Simulation summary

| compound | case | theory | remark | result |
|---|---|---|---|---|
| elementary step HCHO* ⟶ CH₂* + O* on a Ru(0001) surface precovered with 4-isopropyltoluene at 0.6 nm⁻² | 1.59 nm² cell, cymene: p-cymene | rev-vdW-DF2 | not checked against measurements | reaction energy (each species adsorbed separately) -1.11 eV |
| germanium (100) surface in the 2×1 reconstruction with one hydrogen atom at each end of every dimer | etch step (*Ge)GeF3 + HF(g) + NH3(g) → *GeH + GeF4(g) + NH3(g) (HF breaking the last Ge-Ge back bond, with NH3 as the proton's relay; once the site has reacted with 2 HF), 1.28 nm² slab model | RPBE//r²SCAN+rVV10 | not checked against measurements; may include the relief of strain in an etched pit | reaction energy (from the separated reactants to the separated products) -0.04 eV; reaction energy (from the separated reactants to the adsorbed products, before desorption) 0.28 eV; desorption energy of both gaseous products -0.32 eV |
| OH-terminated α-cristobalite SiO₂(101) (4.9 single silanols/nm²) | etch step (*NH)3SiF + HF(g) + HF(g) → (*NH)2SiF2 + *NH2 + HF(g) (HF breaking the Si-N back bond, with a second HF as the proton's relay; NH in place of three of the site's O neighbours), A = 1.63 nm² per surface cell | ωB97M-V//r²SCAN+rVV10 | not checked against measurements | reaction energy (from the separated reactants to the separated products) -0.46 eV; reaction energy (from the separated reactants to the separated products, at the best site found) -0.67 eV; reaction energy (from the separated reactants to the adsorbed products, before desorption) -0.92 eV |
| CH₃CH₂I* decomposition to CH₃CHI* + H* over Rh(111) in the presence of coadsorbed ethylcyclopentadienyl (EtCp) at 1.9 nm⁻² | lateral cell area: 1.57 nm² | RPBE//rev-vdW-DF2 | not checked against measurements | reaction energy (each species adsorbed separately) 0.84 eV |
| reaction CNH2* → NH2* + C* on Al/Cu-terminated η2-CuAl(001) (axes b < c < a) | - | r²SCAN+rVV10//rev-vdW-DF2 | not checked against measurements | reaction energy (each species adsorbed separately) -0.80 eV |
| HfHNF(ads) → HfHN(ads) + F(ads) on HfN(100) with mixed Hf/N termination | - | r²SCAN+rVV10//rev-vdW-DF2 | this method puts whole depositions too far uphill | reaction energy (each species adsorbed separately) 0.45 eV |
| splitting of chemisorbed SiCl₂I₂ into adsorbed SiClI₂ and a chlorine adatom on Si-terminated Mo₅Si₃(110) | - | rev-vdW-DF2 | not checked against measurements | reaction energy (each species adsorbed separately) -1.81 eV |
| CHOH* → COH* + H* on Ir(100) | - | optB88-vdW//rev-vdW-DF2 | not checked against measurements | reaction energy (each species adsorbed separately) -0.47 eV |
| (101̄0) face of beta-Si₃N₄ carrying 4.5 NH₂ and 4.5 NH groups per square nanometer | etch step (*N)SiF3 + HCl(g) → *NH + SiClF3(g) (HCl breaking the last Si-N back bond; once the site has reacted with 2 HF; the site also has a dative bond to *NH2), 1.32 nm² slab model | rev-vdW-DF2//r²SCAN+rVV10 | not checked against measurements | reaction energy (from the separated reactants to the separated products) 0.11 eV |
| Si0.5Ge0.5(100)-(2×1), with one Cl on each dimer atom | etch step (*Si)GeCl3 + *Si-Cl → *Si-*Si + GeCl4(g), where the two that stay were already bonded before the step (GeCl4 leaving, with a neighbour's Cl; once the site has reacted with 2 HCl), at the Ge that starts bonded to Cl at 2.15, Cl at 2.15, Cl at 2.15 and Si at 2.43 Å, whose 2.43 Å bond breaks, 1.22 nm² cell | r²SCAN+rVV10 | this method missed its lab check on desorption; includes the strain of a crowded layer; may include the relief of strain in an etched pit; one random arrangement of the alloy | reaction energy (to the separated products) 1.95 eV |
| otherwise clean GaAs(111)B-2×2 | reaction C(CH3)3* → H* + CH2C(CH3)2(g) (β-hydride elimination; the group's β H atom goes to the As atom that bore the alkyl) at two atoms of one trimer (As-C(CH3)3 and bare As), lateral cell area of 1.66 nm² | HSE06-D3(BJ)//r²SCAN+rVV10 | not checked against measurements; other bonds change too; the initial surface has a lower form | reaction energy (to the separated products) 1.03 eV; reaction energy (to the adsorbed products, before desorption) 0.60 eV |
| hydroxylated (0001) surface of α-Al₂O₃ with a bridging OH density of 15.3 nm⁻² | reaction O-H* + O-SiH3* → (O)2SiH2* + H2 (later ligand exchange; following O-H* + SiH3(NiPr2) → O-SiH3* + HNiPr2; the grafted Si is bonded to one O of the surface), lateral cell area of 1.37 nm² | ωB97M-V//r²SCAN+rVV10 | not checked against measurements | reaction energy (to the separated products, at the best site found) -0.32 eV |
| reaction Al(CH3CH(CH2)CH3)2* + Ni(tmeda)Cl2* → Al(CH3CH(CH2)CH3)2Cl* + Ni(tmeda)Cl* on Al/Ni-terminated NiAl(110) | tmeda: tetramethylethylenediamine | rev-vdW-DF2 | this method puts whole depositions too far uphill | reaction energy (each species adsorbed separately) -1.15 eV |
| CH₃CHCH₃(ads) → CH₃CHCH₂(ads) + H(ads) on TiN(100) with mixed N/Ti termination | - | rev-vdW-DF2 | not checked against measurements | reaction energy (each species adsorbed separately) 0.74 eV |
| amorphous La2Si2O7 | reaction Si-O + H2S → Si-SH + H-O of one molecule with one Si-O bond, at one 1.65 Å bond picked for a low transition state, with the attacked Si bonded to 4 O, and the leaving O to 1 Si and 2 La at angles of 96° and 108° to the bond | r²SCAN+rVV10 | this method missed its lab check on reaction energies; a learned potential made the glass; other bonds change too; the search is unsure in glasses with a metal; the molecule falls apart with no barrier; the attacked bond doesn't fully break | reaction energy (from the free gas and the empty glass, negative if favourable) 0.83 eV |
| C(100)-(2×1):H diamond, singly H-terminated dimer atoms | etch step (*C)2(*CH)CH + F2(g) → (*C)(*CH)CHF + *CF (F2 breaking the C-C back bond), A = 1.01 nm² per surface cell | HSE06-D3(BJ)//r²SCAN+rVV10 | not checked against measurements; other bonds change too | reaction energy (from the separated reactants to the product) 0.86 eV |
| the reaction CH3NCCH* → CH2NCCH* + H* on Al/Cu-terminated θ-CuAl2(101) | - | rev-vdW-DF2 | not checked against measurements | reaction energy (each species adsorbed separately) 0.64 eV |
| surface reaction SiF₂N(CH₃)₂_ads → N(CH₃)₂_ads + SiF₂_ads at the Co/Si-terminated (110) surface of CoSi₂ | - | RPBE//rev-vdW-DF2 | not checked against measurements | reaction energy (each species adsorbed separately) 0.18 eV |
| the reaction Ni(CH2CHCH2)(Cp)* + H* → Ni(CH2CHCH2)* + CpH* on Al-terminated Ni2Al3(10-11) | - | RPBE//rev-vdW-DF2 | this method puts whole depositions too far uphill | reaction energy (each species adsorbed separately) -2.28 eV |
| slab of GaN(0001) passivated with NH₂ on ¾ of its uppermost Ga atoms and NH₃ on the remaining ¼ | etch step *Ga + *NH2 + HCl(g) → *Ga-Cl + NH3(g) (HCl turning NH2 into NH3), A = 1.05 nm² per surface cell | ωB97M-V//r²SCAN+rVV10 | not checked against measurements; the polar slab has an unscreened field | reaction energy (from the separated reactants to the separated products, at the best site found) -1.34 eV; reaction energy (from the separated reactants to the adsorbed products, before desorption) -0.77 eV |
| the reaction MoO2I2* → MoO2I* + I* on Mo(111) | - | RPBE//rev-vdW-DF2 | this method puts whole depositions too far uphill; a bond is so stretched that an adsorbate may be little more than its pieces; a pose with a barely broken bond is lower | reaction energy (each species adsorbed separately) -0.24 eV |
| AlH(CH₃)Cl(ads) → AlH(CH₃)(ads) + Cl(ads) on RuAl(110) with mixed Al/Ru termination | - | RPBE//rev-vdW-DF2 | this method puts whole depositions too far uphill | reaction energy (each species adsorbed separately) -0.07 eV |
| the reaction Ti(N(CH3)2)Cl2* → TiCl2* + N(CH3)2* on Si/Ti-terminated Ti5Si3(0001) | - | rev-vdW-DF2 | this method puts whole depositions too far uphill; the program warned about an electronic state | reaction energy (each species adsorbed separately) -0.04 eV |
| reaction SiN(CH3)2* + H* → HN(CH3)2* + Si* on Si-terminated ZrSi2(021) (axes c < a < b) | - | r²SCAN+rVV10//rev-vdW-DF2 | not checked against measurements | reaction energy (each species adsorbed separately) 0.56 eV |
| decomposition of SiH₃Cl* to SiH₂Cl* + H* over silicon-terminated tetragonal WSi₂(112) with preadsorbed chlorine (8.0 atoms/nm²) | lateral cell area: 1.24 nm² | optB88-vdW//rev-vdW-DF2 | not checked against measurements; the surface itself rearranges; the layer rearranges into a lower form than its reference; the layer rearranges into a higher form than its reference, and a lower one may exist; the layer has a lower arrangement that the search missed; may include a further rebuilding of the surface | reaction energy (each species adsorbed separately) 0.20 eV |
| SiH₃Cl* scission to SiH₃* + Cl* on Si-terminated IrSi (011) (axis convention b < a < c) precovered by 5.1 F nm⁻² | lateral cell area: 1.57 nm² | optB88-vdW//rev-vdW-DF2 | not checked against measurements; it may split as it lands | reaction energy (each species adsorbed separately) -0.65 eV |
| Pt(CH₂CHCH₂)* → Pt(CH₂CCH₂)* + H* on Pt(111) | - | optB88-vdW//rev-vdW-DF2 | this method puts whole depositions too far uphill | reaction energy (each species adsorbed separately) 0.39 eV |
| dissociation of SiBrI₂* into SiBrI* and I* on the Si-terminated HfSi(210) surface (lattice parameters b < c < a) | - | optB88-vdW//rev-vdW-DF2 | not checked against measurements | reaction energy (each species adsorbed separately) -0.36 eV |
| reaction SiI₂N(C(CH₃)(NCH(CH₃)₂))(CH(CH₃)₂)* → iPr-amd* + SiI₂* on Ni/Si-terminated NiSi(010) (axes b < a < c) | iPr-amd: N,N'-diisopropylacetamidinate | optB88-vdW//rev-vdW-DF2 | not checked against measurements | reaction energy (each species adsorbed separately) -1.13 eV |
| amorphous SiOₓ with x = 1.75 (modelled as Si40O70) | reaction Si-Si + NH3 → Si-NH2 + H-Si of one molecule with one Si-Si bond, mean over 3 typical bonds | rev-vdW-DF2 on r²SCAN+rVV10 geometries | the same calculation in r2SCAN+rVV10 missed its lab check on reaction energies; the glass is a bond-switching model; many such bonds gave no path | reaction energy (from the free gas and the empty glass, negative if favourable) 0.39 eV |
| fivefold site of GaF₃(011̄2) | ligand transfer F* + Ga(NMe2)3 → NMe2* + GaF(NMe2)2, which hands NMe2 to a top Ga atom (originally bonded to 5 F), A = 2.01 nm² per surface cell | r²SCAN+rVV10 | not checked against measurements; other bonds change too | reaction energy (from the separated reactants to the separated products) -0.47 eV; desorption energy of the gaseous product 2.50 eV |
| the reaction SiH4* + Br* → SiH3* + HBr* on Si-terminated Mo3Si(110) precovered with 7.4 Br per nm² | 1.35 nm² cell | r²SCAN+rVV10//rev-vdW-DF2 | not checked against measurements; the layer rearranges into a higher form than its reference, and a lower one may exist; an adsorbed state may be short-lived | reaction energy (each species adsorbed separately) 0.42 eV |